{"formula": "Mo(110) surface with a 1/2 ML (2×1) oxygen overlayer in threefold sites", "case": "surface Mo atom (bonded to O and 10 Mo, and to Ru of the adsorbate; 1.1 Å below the adsorbate-free surface's top heavy atom; one of 2 alike) beside reacted (benzene)(1,3-cyclohexadiene)ruthenium (split into C6H8Ru (on Mo and O) and C6H6 (with no bond to the surface)), coverage 0.89 per nm²", "xc": "PBEsol ΔSCF on r2SCAN+rVV10 geometries", "remark": "its lab check passed, but had no case like this; other products may be lower", "core-level Mo 3d5/2 binding energy (from the Fermi level, calibrated to one measured line) [eV]": 228.05, "core-level Mo 3d5/2 binding-energy shift (relative to the substrate's own line) [eV]": 0.15}